Computed values

* RhPoBr (C2/m, monoclinic): HSE12 calculated minimum direct band gap 1.735 eV
* Ru₂MgGe₂ (I4/mmm, tetragonal): r2SCAN+rVV10 DOS within ~0.4 eV of E_F 0.343 states/eV per atom
* SnGeSe₂ (Cm, monoclinic), Va_Se× (site 3 of 8), 48-atom supercell, referenced to the pure elements: HSE06 (remark: doubtful: it includes the strain energy of another functional's geometry) ΔE_f 2.43 eV
* WV₈ (I4/mmm, tetragonal): PET-OMat-S (machine-learned potential) volume per atom 13.7 Å³/atom
* PtSnSSe₃ (Cm, monoclinic): HSE06+D3 a-axis length 13.17 angstrom, cell parameter along the b axis 3.717 angstrom, lattice parameter c 6.413 angstrom, theoretical density 6.909 g cm⁻³, average nearest-neighbor distance ⟨d_NN⟩ 2.476 angstrom, angle between the a and c axes of the conventional cell 116.8 deg
* Al₄Cu₂Ir (Cmmm, orthorhombic): PET-OMAD-S (machine-learned potential) heat of formation -0.47 eV per atom
* Hf2PdCu2 (P4/mbm): r2SCAN+D3(BJ)-ATM heat of formation -0.32 eV per atom
* AlW₄Ta₅ (P4/mmm, tetragonal), (110) slab, slab thickness = 4.6 Å: r2SCAN work function 4.76 eV